Simulation summary

## Ru₂NbTb [Fm3̄m]
time-dependent r²SCAN results
TDDFT principal electron energy-loss peak position: 20.8 eV

## FeAg₂SiSe₄ [Pmn2₁]
time-dependent r²SCAN results
TDDFT principal electron energy-loss peak position: 17.4 eV

## IrSr₂BaO₅ [Immm]
time-dependent r²SCAN results
TDDFT principal electron energy-loss peak position: 31.5 eV

## Sn₂Cu₂Y [P4/nmm]
time-dependent r²SCAN results
TDDFT principal electron energy-loss peak position: 14.5 eV